Simulation summary

We ran r2SCAN on the (201) surface of LaEuN3 (space group Cmcm) and found that its surface energy σ is 0.83 J m-2.
When a (201)-oriented Os4WZrSc2 surface (space group P4/mmm, tetragonal) is calculated with r2SCAN, the surface energy σ is 2.86 J m-2.
When the (0001) surface of TlSnNb2S4 (space group P-3m1) is calculated with PBEsol, the surface energy σ is 0.06 J m-2.
We ran r2SCAN on the (0001) surface of Ga2Al4O9 (space group P-3c1) and found that its surface energy σ is 1.30 J m-2.
When a (011)-oriented Mo3N5 surface (space group Cmcm, orthorhombic) is calculated with r2SCAN+rVV10, the surface energy σ is 1.13 J m-2.
We ran PBEsol on a (100)-oriented Al3Ti2Sc surface (space group Cmmm, orthorhombic) and found that its surface energy σ is 1.61 J m-2.
We ran r2SCAN on a (11-22)-oriented Mg3Sc2Si3 surface (space group P63/mcm, hexagonal) (remark: perhaps lowered by a distortion) and found that its surface energy σ is 1.03 J m-2.
When the (0001) surface of CsScPt3 (space group P-3m1) is calculated with r2SCAN+rVV10, the surface energy σ is 0.07 J m-2.